Computed values

## BaRhInGe (P4/nmm)
r2SCAN results
Ba 5p orbital occupancy per atom: 6.0
Ba 5p-band center vs. EF (occupied states): -14.12 eV
Rh 4d orbital occupancy per atom: 8.4
Rh 4d-band center vs. EF (occupied states): -2.87 eV
In 5s orbital occupancy per atom: 1.3
In 5s-band center vs. EF (occupied states): -5.19 eV

## La2Mg4CuAu (Amm2)
r2SCAN results
La 5d PDOS at EF (states/eV/La atom): 1.22
La 4f PDOS at EF (states/eV/La atom): 0.11
Cu 3d PDOS at EF (states/eV/Cu atom): 0.048
Au 5d PDOS at EF (states/eV/Au atom): 0.040